{"compound": "Ca3MgSe4", "space_group": "P-43m", "method": "PBEsol", "maximum phonon frequency at Γ (simulation cell) [cm-1]": 257.0, "enthalpy of mixing ΔH_mix from the F-43m end members MgSe and CaSe [meV per atom]": 19.69}
{"compound": "Cd3SeTe2", "space_group": "I-4m2", "method": "PBEsol", "maximum phonon frequency at Γ (simulation cell) [cm-1]": 169.1}
{"compound": "Ca6SeS4", "space_group": "C2/m", "method": "r2SCAN", "maximum phonon frequency at Γ (simulation cell) [cm-1]": 263.8, "enthalpy of mixing ΔH_mix from the C2/m end members Ca6S5 and Ca6Se5 [meV per atom]": 4.116}
{"compound": "CuAuV2O6", "space_group": "R3", "method": "BLYP", "maximum phonon frequency at Γ (simulation cell) [cm-1]": 735.6}